* Sn4Ge3Si3 (Imm2), -3% biaxial strain in the (001) plane: DFT (LDA) density of states within about 0.2 eV of the Fermi level 0.071 states/eV per atom, energy relative to the unstrained cell 17.41 meV/atom, mean in-plane stress, positive in tension -3.720 GPa
* hexagonal tantalum disilicide, +2% [112̄0] uniaxial strain: LDA (VWN) density of states within about 0.2 eV of the Fermi level 0.349 states/eV per atom
* Cu₅Ru (P4/mmm): BLYP density of states within about 0.2 eV of the Fermi level 0.606 states/eV per atom
* FeGe₂Sc₂Zn₄ (I4/mmm), lattice parameters set to Sc₂FeAl₄Ge₂ values: DFT (LDA) density of states within about 0.2 eV of the Fermi level 0.636 states/eV per atom, spin polarisation near the Fermi level -39.47 %, largest spin moment on one atom 1.931 μB
* PbPd₅Sb (P4/mmm): DFT-r2SCAN density of states within about 0.2 eV of the Fermi level 0.415 states/eV per atom
* Ag₃Ga₂Ni₃ (Pmmm): r2SCAN+rVV10 density of states within about 0.2 eV of the Fermi level 0.399 states/eV per atom
* FeNi₅ (Cmmm), +1.5% [001] uniaxial strain: DFT-PBEsol density of states within about 0.2 eV of the Fermi level 0.968 states/eV per atom, spin polarisation near the Fermi level -66.83 %, largest spin moment on one atom 2.771 μB, energy relative to the unstrained cell 1.336 meV/atom, uniaxial stress, positive in tension 2.783 GPa
* Co₂Pt (P3̄m1), -1% equibiaxial strain in (0001): DFT-r2SCAN density of states within about 0.2 eV of the Fermi level 0.676 states/eV per atom, mean Fermi velocity 4.630 10⁵ m/s, spin polarisation near the Fermi level -59.50 %, largest spin moment on one atom 2.051 μB
* P₃Sc₂Y (I4/mmm): DFT-r2SCAN density of states within about 0.2 eV of the Fermi level 0.091 states/eV per atom
* Au₂Mg₃Zn (Cmmm), -1% [010] uniaxial strain: DFT-PBEsol (remark: doubtful: the k-mesh, or the interpolation on it, may be too coarse) density of states within about 0.2 eV of the Fermi level 0.259 states/eV per atom
* CrF₆Mn (R3̄): DFT-r2SCAN density of states within about 0.2 eV of the Fermi level 0.509 states/eV per atom, spin polarisation near the Fermi level 100 %, largest spin moment on one atom 3.486 μB
* Pt2TaS6 (C2/m), on the lattice of Zr2TaS6: rVV10 density of states within about 0.2 eV of the Fermi level 0.593 states/eV per atom